{"formula": "α-quartz silicon dioxide", "sg": "P3221, No. 154", "case": "H interstitial defect (H_i), net magnetization 1 μB (q = 0), 0 μB (q = -1)", "xc": "HSE06", "remark": "one charge is never the lowest (negative U)", "mass-weighted structural difference ΔQ = (Σ mi ΔR_i²)^½ between charge states 0 and -1 [amu^½ Å]": 4.39, "maximum ionic displacement between the 0 and -1 charge states [Å]": 0.61}
{"formula": "diamond cubic Si", "sg": "Fd-3m", "case": "interstitial H next to interstitial O, net spin 0 μB at charge +1 and 1 μB at charge 0", "xc": "HSE06", "remark": "one charge is never the lowest (negative U)", "mass-weighted structural difference ΔQ = (Σ mi ΔR_i²)^½ between charge states +1 and 0 [amu^½ Å]": 0.96, "maximum ionic displacement between the +1 and 0 charge states [Å]": 0.10}
{"formula": "β-gallium(III) oxide", "sg": "C2/m, No. 12", "case": "Ni at the Ga position (NiGa), Ga site surrounded by 6 O atoms averaging 2.00 Å away, m_tot(q = 0) = 1 μB, m_tot(q = -1) = 2 μB", "xc": "r²SCAN", "mass-weighted structural difference ΔQ = (Σ mi ΔR_i²)^½ between charge states 0 and -1 [amu^½ Å]": 1.72, "maximum ionic displacement between the 0 and -1 charge states [Å]": 0.17}
{"formula": "beta-silicon nitride", "case": "N monovacancy paired with a Si monovacancy (VN–VSi), N site surrounded by 3 Si atoms averaging 1.73 Å away, m_tot(q = +2) = 3 μB, m_tot(q = +1) = 2 μB", "xc": "DD-r2SCAN", "remark": "the same atoms are lower as another defect; the spin is unsure", "mass-weighted structural difference ΔQ = (Σ mi ΔR_i²)^½ between charge states +2 and +1 [amu^½ Å]": 1.25, "maximum ionic displacement between the +2 and +1 charge states [Å]": 0.16}
{"formula": "indium(III) phosphide (InP)", "case": "Li at the In position (LiIn), net magnetization 1 μB (q = -1), 0 μB (q = -2)", "xc": "HISS", "mass-weighted structural difference ΔQ = (Σ mi ΔR_i²)^½ between charge states -1 and -2 [amu^½ Å]": 3.75, "maximum ionic displacement between the -1 and -2 charge states [Å]": 0.33}
{"formula": "gallium(III) phosphide (GaP)", "case": "Ru at the Ga position (RuGa), net magnetization 0 μB (q = +1), 1 μB (q = 0)", "xc": "r²SCAN", "mass-weighted structural difference ΔQ = (Σ mi ΔR_i²)^½ between charge states +1 and 0 [amu^½ Å]": 1.94, "maximum ionic displacement between the +1 and 0 charge states [Å]": 0.13}
{"formula": "monoclinic HfO2", "sg": "P21/c", "case": "interstitial H next to interstitial H, net spin 1 μB at charge -1 and 0 μB at charge -2, in a metastable form at charge -1", "xc": "HISS", "remark": "one charge is never the lowest (negative U); it has rearranged away from the named sites; the pair isn't bound at some charges", "mass-weighted structural difference ΔQ = (Σ mi ΔR_i²)^½ between charge states -1 and -2 [amu^½ Å]": 3.70, "maximum ionic displacement between the -1 and -2 charge states [Å]": 0.58}
{"formula": "gallium(III) nitride (GaN)", "case": "Cd at the Ga position (CdGa), net magnetization 1 μB (q = 0), 0 μB (q = -1)", "xc": "HISS", "mass-weighted structural difference ΔQ = (Σ mi ΔR_i²)^½ between charge states 0 and -1 [amu^½ Å]": 1.78, "maximum ionic displacement between the 0 and -1 charge states [Å]": 0.10}
{"formula": "V_N near the interfaces of Si3N4 on polar-terminated Al0.25Ga0.75N", "case": "1.2 Å into the amorphous Si3N4 from interface 1, the metal face, (0001), of Al0.25Ga0.75N against Si3N4, at a site bonded to 1 Ga + 2 Si", "xc": "HSE06", "remark": "one site in one model; this method missed its lab check; includes rebonding", "mass-weighted atomic displacement on charge capture or emission, ΔQ (+3/+1) [amu^½ Å]": 9.1}
{"formula": "sapphire (aluminum oxide)", "case": "Ru interstitial defect (Ru_i), total magnetic moment 1 μB for q = +3 and 0 μB for q = +2, metastable configuration at q = +3", "xc": "DD-r2SCAN", "mass-weighted structural difference ΔQ = (Σ mi ΔR_i²)^½ between charge states +3 and +2 [amu^½ Å]": 1.00, "maximum ionic displacement between the +3 and +2 charge states [Å]": 0.08}
{"formula": "IGZO (InGaZnO4)", "sg": "P2/m, No. 10", "case": "Li at the Zn position paired with an In monovacancy (LiZn–VIn), ordered-cation cell, In site, coordination number 6 (O), d_avg = 2.19 Å, M = 1 μB (q = -1), M = 2 μB (q = -2), metastable at q = -1", "xc": "HSE06", "remark": "may be a broken-symmetry spin state; one charge is never the lowest (negative U)", "mass-weighted structural difference ΔQ = (Σ mi ΔR_i²)^½ between charge states -1 and -2 [amu^½ Å]": 3.05, "maximum ionic displacement between the -1 and -2 charge states [Å]": 0.18}
{"formula": "4H-silicon carbide", "case": "Au interstitial defect (Au_i), total magnetic moment 0 μB for q = +1 and 1 μB for q = 0, metastable configuration at q = +1", "xc": "r²SCAN", "remark": "one charge is never the lowest (negative U)", "mass-weighted structural difference ΔQ = (Σ mi ΔR_i²)^½ between charge states +1 and 0 [amu^½ Å]": 3.48, "maximum ionic displacement between the +1 and 0 charge states [Å]": 0.27}
{"formula": "V_O near an interface of HfO2/SiO2/Si(110)", "case": "site bound to 3 Hf in a-HfO2, 0.9 Å away from interface 2, the first between SiO2 and HfO2", "xc": "HSE06", "remark": "one site in one model; a metastable level; a lower structure may be missing; this method missed its lab check; includes rebonding", "mass-weighted atomic displacement on charge capture or emission, ΔQ (+2/+1) [amu^½ Å]": 24.3}
{"formula": "germanium (Ge)", "case": "substitutional Bi dopant paired with a Ge vacancy (BiGe–VGe), net magnetization 1 μB (q = -2), 0 μB (q = -3)", "xc": "DD-r2SCAN", "remark": "depends on the cell's size", "mass-weighted structural difference ΔQ = (Σ mi ΔR_i²)^½ between charge states -2 and -3 [amu^½ Å]": 1.49, "maximum ionic displacement between the -2 and -3 charge states [Å]": 0.06}
{"formula": "wurtzite ZnO", "sg": "P63mc", "case": "Rh on Zn's site, net spin 2 μB at charge +1 and 3 μB at charge 0", "xc": "HSE06", "mass-weighted structural difference ΔQ = (Σ mi ΔR_i²)^½ between charge states +1 and 0 [amu^½ Å]": 6.69, "maximum ionic displacement between the +1 and 0 charge states [Å]": 0.83}
{"formula": "N vacancy close to the interface between SiO2 and the underlying Si3N4", "case": "distance to interface 1 = 1.8 Å, in a-Si3N4, Si coordination number 3", "xc": "HSE06", "remark": "one site in one model; the defect moves or rebonds away from this site; this method missed its lab check; includes rebonding", "mass-weighted atomic displacement on charge capture or emission, ΔQ (+1/-1) [amu^½ Å]": 16.7}
{"formula": "m-zirconium dioxide", "case": "Co at the Zr position (CoZr), net magnetization 5 μB (q = 0), 4 μB (q = -1)", "xc": "DD-r2SCAN", "mass-weighted structural difference ΔQ = (Σ mi ΔR_i²)^½ between charge states 0 and -1 [amu^½ Å]": 2.92, "maximum ionic displacement between the 0 and -1 charge states [Å]": 0.24}
{"formula": "zinc-blende GeSi", "case": "Rh at the Si position (RhSi), chemically ordered alloy, total spin moment of 0 μ_B in the +1 charge state and 1 μ_B in the 0 charge state", "xc": "HSE06", "remark": "the same atoms are lower as another defect", "mass-weighted structural difference ΔQ = (Σ mi ΔR_i²)^½ between charge states +1 and 0 [amu^½ Å]": 2.87, "maximum ionic displacement between the +1 and 0 charge states [Å]": 0.14}
{"formula": "HZO (HfZrO4)", "sg": "Pc, No. 7", "case": "Ga at the Hf position (GaHf), total magnetic moment 2 μB for q = +1 and 1 μB for q = 0, metastable configuration at q = 0", "xc": "HISS", "remark": "the same atoms are lower as another defect", "mass-weighted structural difference ΔQ = (Σ mi ΔR_i²)^½ between charge states +1 and 0 [amu^½ Å]": 3.62, "maximum ionic displacement between the +1 and 0 charge states [Å]": 0.24}
{"formula": "near-interfacial O_i defect in an a-HfO2/a-In3GaZn2O8 stack", "case": "1.8 Å into the amorphous In3GaZn2O8 from interface 1, bonded to 1 Hf + 1 In + 1 O at charge +2, bonded to 2 Hf + 1 Zn at charge -2", "xc": "HSE06", "remark": "one site in one model; one charge is only metastable; the glass itself may hold the carrier; its depth differs with its charge; this method missed its lab check; includes rebonding", "mass-weighted atomic displacement on charge capture or emission, ΔQ (+2/+1) [amu^½ Å]": 13.4}
{"formula": "zircon-type hafnium orthosilicate", "case": "Hf monovacancy (VHf), net magnetization 0 μB (q = -2), 1 μB (q = -3)", "xc": "HSE06", "remark": "one charge is never the lowest (negative U)", "mass-weighted structural difference ΔQ = (Σ mi ΔR_i²)^½ between charge states -2 and -3 [amu^½ Å]": 6.16, "maximum ionic displacement between the -2 and -3 charge states [Å]": 0.85}
{"formula": "C", "sg": "Fd-3m", "case": "Cu on C's site, net spin 3 μB at charge 0 and 2 μB at charge -1", "xc": "DD-r2SCAN", "mass-weighted structural difference ΔQ = (Σ mi ΔR_i²)^½ between charge states 0 and -1 [amu^½ Å]": 0.87, "maximum ionic displacement between the 0 and -1 charge states [Å]": 0.09}